When Pt5S7Se3 (space group P3m1) is calculated with MS2, the density of states within about 0.4 eV of the Fermi level is 0.108 states/eV per atom.
When a 2D sheet of trigonal CrAsBr (space group P3m1, #156) (4 layers) is calculated with LDA, the magnetic moment is 0.68 μB per atom.
When In4TeSSe2 (space group Cm) is calculated with PBE+D3(BJ), the lattice constant a is 16.89 Å, the lattice constant b is 4.082 Å, the lattice constant c is 7.030 Å, the density is 5.361 g/cm³, the mean distance to the nearest neighbour is 2.643 Å and the β of the conventional cell is 96.85 °.
We ran PBEsol+D3(BJ) on monoclinic As2Sb2SeTe5 (space group Pm, #6) and found that its formation energy is -0.07 eV per atom.
We ran PBEsol on orthorhombic In2Ga(010) surface (space group Fmmm, #69) (9.5 Å film) (remark: doubtful) and found that its density of states within about 0.2 eV of the Fermi level is 0.452 states/eV per atom.
When monoclinic Bi3SbS3Te3 (space group Cm, #8) is calculated with PBEsol, the shortest distance between two atoms is 2.607 Å.
We ran PBE on rock-salt NiO(001) surface (6.3 Å film) (remark: not the ground state) and found that its surface energy is 0.63 J/m².
When a neutral zirconium vacancy in tetragonal ScZrCu2 (space group P4/mmm, #123) (32-atom cell, from the pure elements) is calculated with r²SCAN (remark: doubtful: it includes the strain energy of another functional's geometry), the formation energy is 1.70 eV.
We ran vdW-DF2 on VAlO3 (space group R-3) (remark: doubtful: it includes the strain energy of another functional's geometry) and found that its formation energy is -2.90 eV per atom.
We ran WC on rutile MgF2(001) surface (space group P4_2/mnm, #136) (6.2 Å film) and found that its ionization energy is 8.31 eV.
We ran MACE-MPA-0 (machine-learned potential) on neutral interstitial oxygen in tetragonal NbC (space group I4/mmm, #139) (under -0.8% of biaxial strain in the (001) plane, 32-atom cell, Nb-rich) and found that its formation energy is 2.72 eV.
When neutral interstitial hydrogen in wurtzite BAs (36-atom cell) is calculated with PBE (remark: doubtful: the moment doesn't fit the electron count, so bands are partly filled on this k-mesh), the net spin moment of the cell is 0.555 μB and the largest spin moment on one atom is 0.108 μB.